DFT results

We ran r²SCAN on the (201) surface of Zr₃Ta₂Ga₃C (zirconium tantalum gallium carbide) (Cmcm, #63) and found that its surface energy σ is 2.00 J/m2.

We ran r²SCAN on the (001) surface of Mo₄NiC₂ (molybdenum nickel carbide) (I4/mmm, #139) (no spin) and found that its surface energy σ is 1.66 J/m2.